## bare W(110), surface W atom (bonded to 10 W, and to Br of the adsorbate; level with the adsorbate-free surface's top heavy atom; one of 4 alike) beside reacted HfBr4 (split into Br2Hf (on W) and 2 × Br (on W)), coverage 0.88 per nm²
r2SCAN on r2SCAN+rVV10 geometries results
remark: other products may be lower
Bader charge of W (ground state): 0.09 e
Bader charge of W (with the core hole, counting its charge): -0.48 e